{"compound": "Pt2InBi(20-21) slab", "space_group": "P-6m2, hexagonal", "method": "DFT-r2SCAN", "E_surf [J/m^2]": 0.98}
{"compound": "BaBiSb(11-1) slab", "space_group": "P2_1/m, monoclinic", "method": "r²SCAN+rVV10", "E_surf [J/m^2]": 0.51}
{"compound": "SrPt7(SO4)8(010) slab", "space_group": "P-1, triclinic", "method": "DFT-r2SCAN", "E_surf [J/m^2]": 0.51}
{"compound": "barium tritelluride(301) slab", "space_group": "P-42_1m, tetragonal", "method": "DFT-r2SCAN", "remark": "perhaps lowered by a distortion", "E_surf [J/m^2]": 0.35}
{"compound": "InAlP2(001) slab", "space_group": "P-4m2, tetragonal", "method": "DFT-r2SCAN", "E_surf [J/m^2]": 1.13}
{"compound": "Y2Cu17", "space_group": "R-3m", "system": "(10-11) surface", "method": "DFT-r2SCAN", "E_surf [J/m^2]": 1.54}
{"compound": "La2HfO5(110) slab", "space_group": "Pnma, orthorhombic", "method": "DFT-r2SCAN", "E_surf [J/m^2]": 0.96}
{"compound": "6H-silicon carbide(20-23) slab", "method": "DFT-r2SCAN", "remark": "may be polar", "E_surf [J/m^2]": 3.57, "experiment": "SiC (hexagonal, P63mc): mean surface energy 3 J/m²"}
{"compound": "LiNbO3-type zinc metastannate(01-12) slab", "method": "DFT-r2SCAN", "remark": "may be polar", "E_surf [J/m^2]": 1.59}